First-principles data

Calculations on an In atom occupying a Si lattice site (In<sub>Si</sub>) in Sc<sub>6</sub>SiS<sub>5</sub> (C2/m) (1/4 substitution) with HSE06 (remark: doubtful: it includes the strain energy of another functional's geometry) yield a substitution energy of 2.1 eV.

Calculations on Ba2LaO3 (C2/m) with AM05 yield a D(E) averaged from about 0.4 eV below to about 0.4 eV above E<sub>F</sub> of 0.267 states/eV per atom.

With r2SCANh, we obtain for IrCsS2 (P63/mmc, hexagonal) a calculated max. energy gap near E<sub>F</sub> of 2.193 eV and a calculated gap between the highest occupied and lowest unoccupied levels of 2.193 eV.

Calculations on the neutral In vacancy (V<sub>In</sub>) (next to 1 Ga, 1 Se and 2 Te) in GaIn<sub>3</sub>Te<sub>2</sub>Se<sub>2</sub> (Pm) (32-atom cell, chemical potentials of the pure elements) with vdW-DF-C09 (remark: doubtful: it includes the strain energy of another functional's geometry) yield an E<sub>f</sub> of 1.9 eV.